Cu7GaAl4 (P-1), (001) surface, 12.6 Å film / PBEsol / surface formation energy: 1.19 J m-2
Ni$_4$PtCo$_2$(100) surface (Imm2), 6.3 Å thick film / MACE-MPA-0 (machine-learned potential) / surface formation energy: 2.40 J m-2
AlGaNAs(100) surface (Pmn2$_1$), 5.2 Å thick film / PET-MAD-S 1.6 (machine-learned potential) / surface formation energy: 0.90 J m-2
Ca3FeN3 (Cmcm), (010) surface, 9.9 Å film / PBEsol / surface formation energy: 0.74 J m-2